| Crystal | Symmetry | System | Method | Adsorption energy E$_{ads}$ of F at the r2SCAN level [eV] |
|---|---|---|---|---|
| WAl$_{12}$ | Im$\bar{3}$ | (110) slab, slab: large | DFT-r2SCAN | -2.02 |
| HfSb | Cmcm | (010) surface, slab: large | DFT-r2SCAN | -1.81 |
| Au$_{2}$Ti$_{6}$N$_{5}$ | R$\bar{3}$m | (0001) slab | DFT-r2SCAN | 0.08 |
| LiMg$_{3}$Zr$_{4}$N$_{8}$ | P$\bar{4}$m2 | (001) slab, slab: large | DFT-r2SCAN | -0.26 |
| CoPt3Sn4 | Cmce | (100) surface, slab: large | DFT-r2SCAN | -0.64 |
| Pd$_{2}$AuAl | P4/nmm | (104) slab | DFT-r2SCAN | -1.24 |
| MoB | I41/amd | (001) surface, slab: large | DFT-r2SCAN | -0.83 |
| Co$_{7}$NiSi$_{16}$ | Fm$\bar{3}$m | (111) slab | DFT-r2SCAN | -1.13 |
| Zr$_{12}$Au$_{4}$C$_{9}$Bi$_{6}$ | P31m | (0001) slab | DFT-r2SCAN | 0.10 |
| Ti$_{5}$Ta$_{2}$Ir$_{2}$C$_{6}$ | R$\bar{3}$m | (0001) slab, slab: large | DFT-r2SCAN | 0.25 |
| HfIn | Cmcm | (010) slab, slab: large | DFT-r2SCAN | -1.22 |
| AgCu3O4 | Cmmm | (110) surface | DFT-r2SCAN | 0.31 |
| Ti$_{4}$Au$_{2}$C$_{2}$N | P$\bar{3}$m1 | (0001) slab, slab: large | DFT-r2SCAN | 0.10 |
| Zr$_{2}$CSb$_{2}$ | P$\bar{3}$m1 | (0001) slab | DFT-r2SCAN | 0.26 |
| ScZr$_{4}$N$_{5}$ | I4/m | - | DFT-r2SCAN | -2.51 |
| Ta$_{8}$Pt$_{2}$C$_{7}$ | P$\bar{3}$m1 | (0001) slab, slab: large | DFT-r2SCAN | 0.12 |
| Mo$_{2}$GeCAs | P3m1 | (0001) slab, slab: large | DFT-r2SCAN | -0.42 |
| Cu$_{2}$SbTe$_{2}$ | Pnma | (100) slab, slab: large | DFT-r2SCAN | 0.44 |
| antiperovskite Ni$_{3}$ZnC | - | (100) slab, slab: large | DFT-r2SCAN | -0.89 |
| FeRuIrGe | P4/nmm | (100) slab | DFT-r2SCAN | -0.51 |
| ZrGa | Cmcm | (010) slab, slab: large | DFT-r2SCAN | -2.33 |
| W$_{2}$Pt$_{2}$C | R$\bar{3}$m | (0001) slab, slab: large | DFT-r2SCAN | 0.07 |